## near-interface Ga dangling bond backed by three N, SiO2 on the polar faces of GaN, 0.7 Å into the GaN from interface 1, the Ga face, (0001), of GaN against SiO2, total charge 0, reaction: among the atoms of Ga-H + HF, a step that breaks Ga-H and F-H and forms Ga-F, Ga-H and H-H
HISS results
remark: one path at one site in one model; an end point may not be fully relaxed; the path dips below its end; not checked against measurements
final-state energy EFS measured from the neutral passivated site and gas-phase HF at infinite separation: -0.44 eV

## reconstructed clean m-HfO2(001) surface, subsequently with O exchanged for 2 F (5.7 per nm²), recoil ejection of F from the surface, momentum imparted along the outward normal to the topmost atom, F, held to the surface by 1 F-Hf bond, 1.06 nm² surface cell at 0 K
r2SCAN+rVV10 on r2SCAN geometries results
remark: not checked against measurements
vertical dissociation energy for removing a neutral fluorine atom at fixed geometry: 7.35 eV

## Ge atom occupying an Ni site in amorphous Ni50Ta50, mean of the per-site values
r²SCAN results
remark: not checked against measurements; a learned potential made the glass; only 2 sites gave a value; sites were chosen for an easy hop of the host's atom
solute–vacancy binding energy for an adjacent Ni vacancy (positive = attraction): 0.09 eV
hopping barrier to a neighbouring vacant Ni site: 1.28 eV

## appearance of Cl⁺ from gaseous HfCl3(OAc) under electron impact (co-products: HfCl2(OAc) + 2 e⁻)
CCSD(T)//ωB97X-D3(BJ) results
remark: not checked against measurements
thermochemical threshold Eth(0 K): 18.11 eV

## tungsten disilicide (WSi2) (I4/mmm), solute Rh atoms, chemical-potential range limited by precipitation of the pure elements or by vacancies forming spontaneously, without other compounds as competing phases
optB86b-vdW on r2SCAN geometries results
remark: not checked against measurements; may not be converged with the cell's size; this route is in doubt
W-rich equilibrium activation enthalpy of interstitial diffusion, with its most stable site as the zero of energy: 6.17 eV
Si-rich equilibrium activation enthalpy of interstitial diffusion, with its most stable site as the zero of energy: 7.09 eV

## Si–Br bond scission by HF2⁻(aq) in the Si(SiH3)3–Br cluster representing a halogen-etched Si surface, 1 M etchant, 6 more waters treated explicitly, associative channel
r2SCAN-D4/SMD//B3LYP-D4 results
remark: this method missed its lab check
Gibbs free energy barrier at 25 °C (largest rise from the reactants or any preceding minimum): 27.8 kJ/mol
log10 of the reaction rate per bond in 1/s from the Eyring equation at 25 °C with 1 M etchant: 7.9

## dissociation of adsorbed Si2Cl6 into SiCl2SiCl3* and Cl* on Si-terminated NbSi2(10-12) bearing 3.3 N(CH3)2 per nm², lateral cell area: 1.53 nm²
harmonic transition-state theory on r2SCAN+rVV10//rev-vdW-DF2 results
remark: the same calculation in rev-vdW-DF2 missed its lab check on clean surfaces' barriers; the layer rearranges into a higher form than its reference, and a lower one may exist; the search may have missed a lower arrangement of the layer; getting through the layer probably has a higher barrier; may be too fast, as any rise to the separated fragments isn't counted
log10(reaction probability per collision from the gas) at 300 °C, site blocking by the layer ignored: -0.3

## amorphous multicomponent oxide with In, Ga and Zn cations in a mole ratio of 1:4:1, O atom (bonded to 3 Ga and 1 Zn; 2.95 Å from the defect) at an O vacancy (charge 0; the missing O was bonded to 1 In, 2 Ga and 1 Zn; nearest metals Ga at 1.5 Å, Zn at 1.8 Å, In at 2.3 Å, Ga at 2.8 Å and Zn at 3.1 Å)
r²SCAN results
remark: such values missed their lab check; a learned potential made the glass
C_Q(¹⁷O): -3.51 MHz
electric field gradient asymmetry parameter: 0.22

## (Ga, F) co-substituted perovskite SrZrO3 (1 Ga on Zr sites and 1 F on O sites per 8 formula units), lowest in energy of the arrangements tried, cell shape and volume relaxed, space group P1
HSE06 on r2SCAN+rVV10 geometries results
remark: not checked against measurements
calculated energy gap: 5.3 eV

## a-In-Ga-O (cation ratio In:Ga = 1:1), Ga atom (bonded to 4 O at 1.80 to 1.91 Å), pristine structure from quench run 8
r²SCAN results
remark: such values missed their lab check; a learned potential made the glass; the sign means little, as η is near 1
⁷¹Ga quadrupole coupling constant (C_Q): -16.2 MHz
electric field gradient asymmetry parameter: 0.92

## In at the coincidence interface of Ir(111) with Ti-terminated TiN(111), substituting on the most compressed Ir site, one solute atom per 1.02 nm², matched at 16:13 surface cells, rotated by 13.9°, TiN strained by 0.8% and 0.8%
r²SCAN results
remark: not checked against measurements; an idealized interface, with no sites tried inside the TiN
segregation energy ΔE_seg from a bulk Ir substitutional site (negative if bound): 0.04 eV

## pristine Ir(111), C atom (bonded to H and 2 C, and to Ir of the surface; one of 4 alike) of intact adsorbed CoCp2, surface coverage 0.98 nm⁻²
r2SCAN ΔSCF on r2SCAN+rVV10 geometries results
remark: not checked against measurements; partly dissociated, with a bond stretched by over 18%; may be in another magnetic state
shift in C 1s core ionisation energy (binding energy plus adsorbate-free surface work function) relative to carbon attached to 4 H in CH4 gas: -1.66 eV
C 1s binding-energy shift excluding final-state relaxation, with the pre-adsorption surface work function added (reference: C bonded to 4 H in gas-phase CH4): 2.57 eV
final-state (FS) term of the C 1s CLS (ref. C bound to 4 H in CH4 gas, adsorbate-free surface WF added): -4.23 eV

## gallium aluminum arsenide Ga7AlAs8 (F-43m), Au-for-Al substitution (Au_Al), ordered compound, μi set to the pure elements
HSE results
remark: not checked against measurements
energy of defect formation with the Fermi level at the gap centre: 2.59 eV
ground-state defect charge for EF − EV = Eg/2: -1 e
formation energy at the VBM for charge state 0: 2.88 eV
formation energy at the VBM for charge state -1: 3.34 eV
formation energy at the VBM for charge state -2: 4.22 eV

## protonolysis reaction RuCl4(g) + H2O2(g) → Ru(OOH)Cl3(g) + HCl(g)
ωB97X-D3(BJ) results
remark: a ground state's spin is unsure; spin-contaminated
entropy of activation at 298 K and 1 bar (singlet pathway, from separated reactants): -167.9 J/(mol K)
vibrational zero-point component of Δ‡H on the singlet PES referenced to the separated reactants: -5.5 kJ/mol

## reaction Pt(CH3)2(cod)* → Pt(CH3)(cod)* + CH3* on Pt(111), cod: 1,5-cyclooctadiene
optB88-vdW//rev-vdW-DF2 results
remark: this method puts whole depositions too far uphill
ΔEr (each adsorbed species calculated separately): -0.59 eV

## bare Ti(0001), ordered monolayer of the thiol C4H10S (R-SH → RS* + ½ H2, R = butyl), 3.85 molecules per nm², 2 per cell
rev-vdW-DF2 results
remark: this kind of calculation missed its lab check; r2SCAN+rVV10's magnetism here may be an artefact; such changes were mostly too negative; without spin, though the layer may be magnetic
ΔΦ: -1.65 eV

## zinc-blende ZnS (F-43m), Au-for-Zn substitution (Au_Zn), total magnetization (μB): 1 for q = 0, 0 for q = -1
HISS results
remark: such values missed their lab check
Franck–Condon shift dFC in charge state 0, from the geometry of charge state -1: 0.32 eV
Huang–Rhys factor on the q = 0 potential energy surface, starting from the q = -1 structure: 22
accepting-mode phonon energy ħΩ for charge state 0, along the 0/-1 configuration coordinate: 12 meV
Franck–Condon shift dFC in charge state -1, from the geometry of charge state 0: 0.36 eV
Huang–Rhys factor on the q = -1 potential energy surface, starting from the q = 0 structure: 23
accepting-mode phonon energy ħΩ for charge state -1, along the 0/-1 configuration coordinate: 13 meV

## Y2O3 in non-crystalline form, one triplet O2 molecule, static geometry at the minimum-energy site of one simulation cell, centre 1.74 Å from the closest atom of the guest-free glass, closest contact O···O = 2.43 Å
r2SCAN+rVV10 results
remark: a learned potential made the glass; bonds of the glass change; the search can miss sites where the gas takes an electron or reacts; the gas is partly an ion, which semilocal DFT favours
atoms-in-molecules (AIM) net molecular charge: -0.40 e
fraction of the gas-phase spin moment remaining localized on the molecule: 0.81
bond distance within the molecule: 1.262 angstrom
max. glass-atom displacement: 1.19 angstrom
glass strain energy: 0.38 eV
ΔE_strain remaining in the host after gas removal: 0.05 eV

## SiO2 on Si(001), C on Si's site with added H (charge 0; spin moment 1 μB; 3.7 Å into the Si from the interface; nearest its centre are C at 0.6 Å, H at 0.6 Å and Si at 2.1 Å) in a stack
PBEsol on HSE06 geometries results
remark: atoms' shifts narrowly missed their lab check; one small model of the interface
defect-induced Si 2p BE shift in the initial-state approximation (one atom, 2.1 Å from the defect center): 0.32 eV
defect-induced Si 2p core-level binding energy shift (initial-state approximation, single atom at 2.2 Å from the defect centre, lower-valued of 2 groups there): 0.32 eV
initial-state Si 2p core-electron binding energy shift (ΔCEBE) induced by the defect on one atom lying 2.2 Å from its centre, the higher in value of 2 classes at that radius: 0.42 eV
defect-induced Si 2p BE shift in the initial-state approximation (one atom, 2.9 Å from the defect center): -0.02 eV
defect-induced Si 2p BE shift in the initial-state approximation (one atom, 3.6 Å from the defect center): 0.03 eV
mean initial-state Si 2p core-level shift (CLS) in binding energy due to the defect for 2 atoms at 3.7 Å from its centre (lower in value of 2 inequivalent sets there): 0.03 eV

## a bilayer of H-WSeTe (Te-W-Se from the bottom) on H-WSeTe (Se-W-Te from the bottom) midway between AbA BaB and AbA CbC stacking, sites lettered from the bottom, anions in capitals
HSE06-D3(BJ) on r2SCAN+rVV10 geometries results
remark: not checked against measurements; sensitive to the layer spacing, which this method didn't relax
total energy relative to the AbA BaB configuration: 78.28 meV per unit cell

## interfacial Mo in the Rh(111)/two-layer graphene coincidence supercell, one solute atom per 0.81 nm², matched at 13:16 surface cells, rotated by 13.9°, graphene strained by -1.6% and -1.6%
rev-vdW-DF2 results
remark: the same calculation in r2SCAN missed its lab check; an idealized interface, with no sites tried inside the graphene
solute-induced change in the work of separation per solute atom in the Rice-Wang model, solute on the Rh side after fracture (negative = embrittling): 0.02 eV

## an O vacancy with 2 La in place of 2 Hf beside it near the interface of orthorhombic HfO2(100) on amorphous SiO2, 0.7 Å into the orthorhombic HfO2 from interface 1
HSE results
remark: one site in one model; this method missed its lab check
A_iso(139La) of the atom with the highest spin population, q = -1: 216.2 MHz

## interstitial H atom in the vicinity of the a-HfO2/a-In2O3 interface, 3.2 Å inside a-In2O3 from interface 1, coordinated by 1 O (q = +1) or 1 In (q = -1)
HSE results
remark: one site in one model; one charge is only metastable; includes a wider rearrangement of the stack; this method missed its lab check; includes rebonding
ΔQ between the relaxed geometries of charge states +1 and 0: 17.4 amu^½ Å

## O-site N with added H close to the a-Al2O3/a-InGaZnO4 interface, 6.6 Å into the a-InGaZnO4 from interface 2
HSE results
remark: one site in one model; the passivant doesn't stay bonded at the defect; its depth differs with its charge
net spin moment, q = +6: 0.00 μB